## PbNbNO2 (P4/mmm, no. 123), pressure: 6 GPa
r2SCAN meta-GGA results
volume: 13.0 Å³ per atom